DFT results

Compound & Space group & Case & Functional & Remark & Result \\
\hline
clean InAs(110) surface & - & S atom (in SH; bonded to H, and to In of the surface) of the adsorbed product of the step H2S → SH* + H* (H2S dissociates at a bond to H), coverage 0.64 per nm² & r²SCAN on r²SCAN+rVV10 geometries & the product may have lower forms & ground-state Bader charge of S -0.47 e; Bader charge on S in the core-hole state, including the charge of the hole -0.27 e; adsorbate Bader electron gain in the core-hole state (overstates charge transfer) 0.44 \\
2H-molybdenum disulfide & P6$_3$/mmc & (O$_{\mathrm{S}}$ + Ti$_{\mathrm{Mo}}$) complex, 2H polytype, at the measured lattice, charge 0 & r²SCAN & - & Bader charge of one S atom 2.4 Å from the defect center -0.69 e; mean QTAIM charge q(Mo) of 2 atoms 2.4 Å from the centre of the defect 1.40 e; mean QTAIM charge q(S) of 2 atoms 2.7 Å from the centre of the defect -0.72 e; mean QTAIM charge q(S) of 2 atoms 3.2 Å from the centre of the defect -0.71 e; mean QTAIM charge q(Mo) of 2 atoms 3.4 Å from the centre of the defect 1.26 e; mean QTAIM charge q(S) of 2 atoms 3.4 Å from the centre of the defect -0.64 e \\